## Cd₂AsP (#19)
r2SCAN results
ρ_calc: 6.04 g/cm3
formation energy ΔEcp relative to the most competing phases: 54 meV/atom
cohesive energy: 2.23 eV/atom

## KBiTi₂O₆ (#107)
HSE06 results
calculated Eg^dir: 4.09 eV
experiment: K0.5Bi0.5TiO3 (alloy, P4mm): optical gap 3.01 eV (ceramic, direct, UV-visible)

## Cu₂H (#164)
r2SCAN results
smallest principal plasma frequency ħω_p: 6.10 eV
Ep,mid/Ep,max of the three principal plasma energies: 0.74
solar absorptivity of a planar surface: 38 %
visible light transmittance of a film 10 nm thick: 26 %
LSPR quality factor −ε′/ε″ (λ = 633 nm): 0.00
reflectivity R(λ = 633 nm): 58 %

## K₂Ti₄O₉ (potassium tetratitanate) (#12)
r²SCAN+U results
G: 48 GPa
Young's modulus: 126 GPa

## Sr₂Ir₃O₈ (#12)
r2SCAN results
volume per atom: 14.0 Å³ per atom

## Cu₂Au (#65)
r2SCAN results
ΔEf: -0.04 eV/atom

## Ti2N2F (C2/m)
r2SCAN results
ΔEf: -2.18 eV/atom

## CsBaP (P63/mmc)
r²SCAN+rVV10 results
ΔEf: -0.87 eV/atom

## Sc₂IrAl (#225)
r2SCAN results
net magnetic moment μ: 0.00 μB/atom

## BaCu₂SnSe₄ (CBTSe) (#40)
r²SCAN's bands fitted to HSE06's (with spin-orbit coupling) results
bandgap of the input band structure (HSE06 with SOC): 1.50 eV

## AgAlTeS (Cc)
HSE06 results
calculated band-gap energy: 2.43 eV

## Hg₂MoO₄ (mercurous molybdate) (#14)
r²SCAN with independent particles and HSE06's gap, where absorption reaches 1 per μm results
remark: by direct transitions alone, 0.08 eV above the indirect gap
optical absorption edge taken at α = 1 μm⁻¹: 3.54 eV

## NaPtSeS (#12)
r²SCAN+rVV10 results
G: 34 GPa
Young's modulus: 81 GPa

## Na₆Cd₉TiSn₂O₁₈ (#5), temperature: 300
r2SCAN results
lattice thermal conductivity κL in the c direction at 300 K from the phonon BTE with the r2SCAN functional: 1.35 W/(m K)

## Nb4WSi3 (I4/mcm)
G₀W₀@r²SCAN results
G0W0 quasiparticle lifetime of electrons 2 eV above the Fermi level: 7.4 fs
G0W0 electron inelastic scattering length at 2 eV: 2.1 nm
G0W0 electron inelastic scattering length at 5 eV: 0.6 nm
quasihole lifetime at 2 eV from one-shot GW: 7.0 fs
G0W0 hole inelastic mean free path at 2 eV: 1.4 nm

## AgCu4CdSn2Te4Se4 (P-42m)
PBEsol results
bulk modulus B: 58 GPa